When YVO4 (I41/amd) is calculated with r²SCAN, the mean atoms-in-molecules (AIM) charge on Y is 2.32 e, the mean atoms-in-molecules (AIM) charge on V is 2.27 e and the mean atoms-in-molecules (AIM) charge on O is -1.15 e.
When orthorhombic intermetallic Cr2NiRh (Pmmn, orthorhombic) is calculated with r²SCAN, the largest local spin moment inside an integration sphere is 2.72 μB and the energy change from the most favourable altermagnetic order to the most favourable competing order is -193 meV per magnetic atom.
We ran HSE06 on Tl2Ga2Sb2O7 (P-3m1) and found that its calculated smallest direct gap is 3.99 eV, its calculated band gap including spin-orbit coupling is 3.86 eV and its calculated direct gap E_g,dir with spin-orbit coupling included is 3.93 eV.
When Ni4Ga3Si (R3) is calculated with r²SCAN, the G is 81.4 GPa, the tensile modulus is 211 GPa, the Poisson ratio (ν) is 0.30, the D_calc is 8.22 g/cc, the bulk modulus is 173 GPa and the universal elastic anisotropy (A_U) is 0.08.
When hexagonal intermetallic YCo3Zn2 (P6/mmm, hexagonal) is calculated with r²SCAN, the V_zz at the Zn nucleus is -9.06 ×10²¹ V/m², the Zn quadrupolar asymmetry parameter η_Q is 0.00, the Zn quadrupolar coupling constant C_Q (absolute value) is 26.7 MHz and the highest zero-field quadrupole resonance frequency of the Zn nuclei is 8.02 MHz.
When K2MnCl2F2 (I4/mmm) is calculated with r2SCAN+U, the band gap pressure coefficient is 67.0 meV/GPa, the calculated bandgap volume deformation potential α_V is -2.15 eV, the calculated V(∂E_g^dir/∂V) is -2.42 eV, the d(log moment)/d(log volume) is 0.03 and the bulk modulus is 32.1 GPa.
When monoclinic Ba3Er2Cu2PtO10 (C2/m, monoclinic) is calculated with r2SCAN+U, the total magnetic moment without the 4f contribution is 0.00 μB per formula unit.
We ran r²SCAN on orthorhombic intermetallic Sc3TiCo2 (Cmcm, orthorhombic) and found that its shortest Ti–Co bond length is 2.52 Å and its shortest Sc–Co bond length is 2.67 Å.
When cubic intermetallic SrTl3 (Pm-3m, cubic) is calculated with r²SCAN (remark: metallic, and in good metals electrons carry most of the heat), the ratio of bulk to shear moduli (K/G) is 2.15, the longitudinal elastic wave velocity (v_l) is 2.36 km s⁻¹, the shear sound velocity is 1.27 km s⁻¹, the mean sound velocity v_m is 1.41 km s⁻¹, the Θ_D is 135 K and the minimum lattice thermal conductivity is 0.28 W/m-K.
When orthorhombic Ba(H2Se)(SeH)2 (Pmc21, orthorhombic) is calculated with r2SCAN+rVV10 shifted to the HSE06 gap, the static index of refraction (electronic only) is 2.06, the high-frequency dielectric constant is 4.23, the refractive index n (λ = 589 nm) is 2.14, the birefringence Δn at long wavelengths is 0.149, the refractive-index anisotropy at 589 nm is 0.183 and the Abbe number is 18.
When MgAu6Zn8 (R-3) is calculated with r²SCAN, the bare Drude plasma energy is 6.51 eV, the minimum Drude plasma frequency over polarization directions is 6.44 eV, the plasmonic quality factor −ε_1/ε_2 at 633 nm is 0.41, the fraction of incident sunlight absorbed by an opaque specimen is 28 %, the daylight transmission at 10 nm thickness is 27 % and the spectral width of the hyperbolic regime is 0.00 eV.
We ran r²SCAN on monoclinic intermetallic FePd2Cu2 (C2/m, monoclinic) and found that its orbital-resolved DOS at E_F for Fe 3d (eV⁻¹ per Fe atom) is 0.68, its orbital-resolved DOS at E_F for Pd 4d (eV⁻¹ per Pd atom) is 0.25 and its orbital-resolved DOS at E_F for Cu 3d (eV⁻¹ per Cu atom) is 0.11.
We ran r²SCAN on monoclinic copper scandium selenide (CuScSe2) (P2/m, monoclinic) and found that its Cu 3d orbital occupancy per atom is 9.7, its DOS-weighted average of E − E_VBM over occupied Cu 3d states is -2.33 eV, its Sc 3d orbital occupancy per atom is 1.7, its Se 4p orbital occupancy per atom is 4.8 and its DOS-weighted average of E − E_VBM over occupied Se 4p states is -3.48 eV.
We ran r²SCAN on tetragonal intermetallic TaPt14Cu (P4/mmm, tetragonal) and found that its R at λ = 450 nm is 68 %, its R at λ = 550 nm is 71 %, its R at λ = 633 nm is 72 % and its R at λ = 650 nm is 71 %.
We ran r²SCAN on orthorhombic intermetallic Y5Zr3 (Cmmm, orthorhombic) and found that its L* is 79, its color coordinate a* is 1, its b* (CIELAB color) is 0.00 and its chroma C* is 1.
We ran r²SCAN on ZrIrIn5 (P4/mmm) and found that its position of the reflectivity dip is 480 nm and its reflectivity at the dip is 47 %.
We ran r²SCAN on Au6Zn7 (R-3m) and found that its shortest Zn–Zn bond length is 2.57 Å and its shortest Au–Zn bond length is 2.69 Å.
We ran r2SCAN+U on monoclinic copper chromium oxide (CuCr3O8) (C2/m, monoclinic) and found that its ratio of bulk to shear moduli (K/G) is 2.09, its longitudinal elastic wave velocity (v_l) is 5.25 km s⁻¹, its shear sound velocity is 2.84 km s⁻¹, its mean sound velocity v_m is 3.17 km s⁻¹, its Θ_D is 415 K and its minimum lattice thermal conductivity is 1.2 W/m-K.
When triclinic thallium cadmium iron chloride (TlCdFe2Cl8) (P1, triclinic) is calculated with r2SCAN+U+rVV10, the mean atoms-in-molecules (AIM) charge on Tl is 0.79 e, the mean atoms-in-molecules (AIM) charge on Cd is 1.23 e, the mean atoms-in-molecules (AIM) charge on Fe is 1.47 e and the mean atoms-in-molecules (AIM) charge on Cl is -0.62 e.
We ran r²SCAN on Nb4VMn5 (P4/mmm) and found that its volume is 14.3 Å³ per atom.
We ran r2SCAN+rVV10 on monoclinic La4GaTeS2 (P2/m, monoclinic) and found that its L* is 63, its color coordinate a* is 4, its b* (CIELAB color) is 11 and its chroma C* is 12.
When C14H9IN4O2 (P21) is calculated with r2SCAN+rVV10, the mean atoms-in-molecules (AIM) charge on C is 0.09 e, the mean atoms-in-molecules (AIM) charge on H is 0.09 e, the mean atoms-in-molecules (AIM) charge on O is -0.48 e, the mean atoms-in-molecules (AIM) charge on N is -0.31 e and the mean atoms-in-molecules (AIM) charge on I is 0.13 e.
When monoclinic intermetallic Hf4Ir3Pd (Pm, monoclinic) is calculated with r²SCAN, the real part of the dielectric constant at a wavelength of 633 nm is 7.0 and the imaginary permittivity ε″ at 633 nm is 15.
We ran r²SCAN on PdAu4Sn (C2/m) and found that its G is 19.1 GPa, its tensile modulus is 54.7 GPa, its Poisson ratio (ν) is 0.43, its D_calc is 15.7 g/cc, its bulk modulus is 133 GPa and its universal elastic anisotropy (A_U) is 1.2.